Simulation summary

hybrid DFT (HSE06) predicts that a vacancy of O next to a vacancy of O in monoclinic ZrO2 [P21/c] (in its lowest form at each charge) (remark: the supercell may bias an open shell's anisotropy; not checked against measurements) has a ΔEf (q = +1, EF = E_VBM) at a hydrostatic volume change ΔV/V0 = -1.5% of -54 meV, a ΔEf (q = +1, EF = E_VBM) at a hydrostatic volume change ΔV/V0 = +1.5% of 28 meV, a ΔE_form (-2% biaxial strain, (001) plane, q = +1, EF at VBM) of -190 meV, a ΔE_form (+2% biaxial strain, (001) plane, q = +1, EF at VBM) of 10 meV, a strain-induced shift in formation energy for charge state q = +1 with EF at the valence band maximum, uniaxial stress along [100], ε = -1% of -39 meV and a strain-induced shift in formation energy for charge state q = +1 with EF at the valence band maximum, uniaxial stress along [100], ε = +1% of 29 meV.
PBE0-D3(BJ) predicts that gaseous Ti(OMe)3(SMe) has a magnitude of the dipole moment of 2.70 D, an E_HOMO of -6.32 eV, a calculated ΔE_HOMO-LUMO of 5.19 eV, a zero point energy of 430.5 kJ/mol, a S°_298 of 540 J/(mol K) and a calculated harmonic wavenumber of the strongest IR absorption band of 1194 1/cm.
scalar-relativistic r2SCAN predicts that the chromium–gallium neutral-atom pair in isolation (lowest-lying state found, taken as positive with the positive pole at Ga) has a dipole moment μ at an interatomic distance of 0.25 Å of -1.67 D, a dipole moment μ at an interatomic distance of 0.3 Å of -0.71 D, a dipole moment μ at an interatomic distance of 0.35 Å of -2.22 D, a dipole moment μ at an interatomic distance of 0.4 Å of -3.17 D, a dipole moment μ at an interatomic distance of 0.45 Å of -3.52 D and a dipole moment μ at an interatomic distance of 0.5 Å of -2.94 D.
r2SCAN+rVV10 predicts that a surface N atom (bonded to 2 H and Si, and to In of the adsorbate; donating an H bond to N; 0.1 Å below the adsorbate-free surface's top heavy atom) beside intact adsorbed InMe3 on (2×1)-reconstructed Si(100) surface with one Si–NH2 and one Si–H per dimer, all Si–NH2 on the same side of the row (adsorbate coverage of 0.85 per nm²) has a minimum bond distance r_min(N–H) of 1.02 Å, a largest bonded N–H distance of 1.03 Å, a bonded N–Si distance of 1.80 Å, a N–In bond length to the adsorbate of 2.39 Å and a H···N hydrogen-bond length (as donor) of 2.30 Å.
DFT (PBEsol) predicts that Ge-substituted Hf0.5Zr0.5O2 with the tetragonal P42/nmc structure and an Ge cation fraction of 6.25% (film constrained in plane to the (001) net of the polar phase, biaxially strained by +2%, own lowest-energy orientation, alloy modeled by one Hf15Zr15Ge2O64 SQS) (remark: not checked against measurements; the tetragonal cell is distorted, and is tetragonal only on average) has an orientationally averaged ε∞ of 5.12.
ωB97M-V/SMD//B3LYP-D4 gives the first intermediate in the aqueous cleavage of the Si-Si bond of SiH2(OH)-Si(GeH3)3 (a cluster model of SiGe) by HF (3 further explicit waters, etchant at 1 mol/L, associative path; at this point: adduct) a Wiberg bond index of the Si–Si bond to the leaving group of 0.89, an intrinsic atomic orbital partial charge on the central silicon atom of 1.00 e, a q_IAO(leaving Si) of -0.10 e and a Si–F Wiberg index for the newly created bond of 0.36.
DFT (r2SCAN) predicts that a boron-for-gallium substitution adjacent to a vacant gallium site in cubic GaAs (charge -3, Cs symmetry, atom: the defect's B, with 4 As as neighbours) has a highest single-atom vibrational wavenumber with all other atoms frozen of 510 1/cm, a ν̃_E (intermediate-stiffness axis, all other atoms fixed) of 453 1/cm and a single-atom vibrational frequency in the softest direction with all other atoms frozen of 436 1/cm.
DFT (r2SCAN) predicts that an O atom (bonded to 2 Ga and 1 Zn; 2.52 Å from the defect) at an O vacancy holding one H (charge -1; as H on metal; the missing O was bonded to 2 In and 1 Zn; nearest metals In at 1.6 Å, In at 1.8 Å, Zn at 2.2 Å, Zn at 2.6 Å and In at 3.4 Å) in InGaZnO4 (amorphous, low density, 5.24 g/cm³) (remark: such values missed their lab check; a learned potential made the glass; metals trap two of the electrons, and in HSE06 such forms are almost never as stable as charge +1) has a ¹⁷O quadrupole coupling C_Q (eQV_zz/h) of 4.87 MHz and a quadrupole asymmetry parameter η of 0.63.
rev-vdW-DF2 predicts that CH3C(O)2CHC(CH3)O on the (0001) surface of cobalt (remark: this method missed its lab check) has a formation energy relative to CH4(g), H2O(g) and H2(g) of 4.53 eV.
rev-vdW-DF2 gives an ordered monolayer of the thiol C12H26S (R-SH → RS* + H*, R = dodecyl, H* on a surface anion) on TiO2(101) (anatase, clean surface) (2.58 molecules/nm², 1 per cell) (remark: not checked against measurements; protons moved, so the layer isn't quite the equation's product) an energy change per molecule on reaction of the gas with the uncoated surface (negative if energy is released) of -1.74 eV and a reaction energy per unit area relative to the uncoated surface and gas-phase molecules (negative = favorable) of -4.5 eV/nm².
rev-vdW-DF2//r2SCAN+rVV10 gives the ligand transfer F* + NbCl5 → Cl* + NbFCl4, which hands Cl to a top Hf atom (originally bonded to 5 F and 1 O) on amorphous HfO2 with 6.7 F per nm² (1.19 nm² cell) (remark: r2SCAN+rVV10 missed its lab check on barriers; a higher saddle may lie on the way; a lower path may exist; one patch of a glass that a learned potential made; the barrier may be largely the molecule's release from another site; the ligand ends on another atom; the surface is metastable, as it has a lower form) an overall activation barrier including product desorption (maximum energy increase from any state to a subsequent one) of 1.08 eV.
r2SCAN+rVV10 predicts that the (11-20) surface of α (corundum, R-3c) Al2O3 (with water at a chemical potential of -1.5 eV from a free molecule's energy at 0 K, lowest termination found) (remark: this method missed its lab check) has a surface energy of 1.91 J/m².
DFT (r2SCAN) predicts that a Zn atom (neighbours O at 1.92, 1.96 and 2.06 Å; H at 1.63 Å; nearest metal Zn at 2.91 Å; 1.63 Å from the defect) at interstitial H (charge -1; as H on metal; nearest metals Zn at 1.6 Å, Zn at 1.8 Å, Zn at 2.3 Å, Zn at 3.1 Å and In at 3.3 Å) in amorphous In-Zn oxide (In:Zn = 1:2) (remark: not checked against measurements; a learned potential made the glass; usually not the lowest form at this charge; includes a lasting rearrangement of the glass; without the cell's charged background, about 0.2 eV higher per unit of positive charge; with the core hole its sign may differ) has a Zn 1s binding energy shift without final-state effects, relative to the Zn average in the defect-free film of 0.26 eV and an initial-state chemical shift of the Zn 1s XPS binding energy from the same atom's defect-free value of 0.13 eV.
rev-vdW-DF2 predicts that CoSb2-type RhP2 has a minimum P-P distance of 2.231 Å, a closest P-Rh contact of 2.333 Å and a minimum Rh-Rh distance of 2.835 Å.
ωB97X-D3(BJ) gives gaseous RhCl(CO)⁻ (doublet, anion of: carbonylchlororhodium) an E_ZPE of 0.242 eV, an ω_min (harmonic) of 71 1/cm and a largest harmonic wavenumber of 2009 1/cm.
LAK on r2SCAN geometries predicts that an O atom (bonded to 4 In; 2.75 Å from the defect) at interstitial H (charge -1; as H on metal; nearest metals In at 1.8 Å, In at 2.6 Å, In at 2.7 Å, In at 3.0 Å and In at 3.1 Å) in amorphous In-Zn oxide (In:Zn = 5:1) (remark: such values missed their lab check; a learned potential made the glass; usually not the lowest form at this charge) has a ¹⁷O quadrupole coupling C_Q (eQV_zz/h) of 3.49 MHz.